Simulation summary

- unsupported 12-cation-layer (101) slab cleaved from ferroelectric o-Hf0.5Zr0.5O2 (Pca21), c as the polar axis, Hf and Zr alternating plane by plane, 1 by 2 supercell of area 74 Å² with 1 O²⁻ shifted to its positive face from its negative face: LDA on r2SCAN+rVV10 geometries (remark: not checked against measurements; the bare film is only metastable) energy of the modified slab minus that of the bare slab, per pair of charges added to the faces -2.106 eV
- free-standing ZrO2 slab (parent phase: antipolar orthorhombic Pbca, orientation: (100), cation layers: 6), planes indexed in a 10.1 Å × 5.3 Å × 5.1 Å cell, 3 O → 2 N exchanges at a coverage of 1 per 27 Å² cell on each face: PBEsol on r2SCAN+rVV10 geometries (remark: not checked against measurements; the bare film is only metastable) oxygen-to-nitrogen exchange reaction energy of the bare film with NH3, evolving H2O, per 3 O replaced by 2 N (negative when favoured) 4.403 eV
- unsupported 8-cation-layer (011) slab cleaved from ferroelectric o-HfO2 (Pca21), polar c axis, 1×2 supercell, 1 OH⁻ adsorbed on the positive surface and as many H⁺ on the negative surface per 74 Å² cell: r2SCAN+rVV10 (remark: not checked against measurements; includes the effect of the field from its faces' net charge; the bare film is only metastable) reaction energy relative to the bare film per pair of charges added to the surfaces, with uptake of H2O (negative if favorable) -3.480 eV